Calculated properties

N on Si's site with added H near the interface of SiO2 on Si0.75Ge0.25(001) strained to Si, at a depth of 2.4 Å in the Si$_{0.75}$Ge$_{0.25}$ from interface 1
functional: HSE06
remark: one site in one model; includes a wider rearrangement of the stack; this method missed its lab check
transition level above valence band of Si0.75Ge0.25 (0/-1): 0.68 eV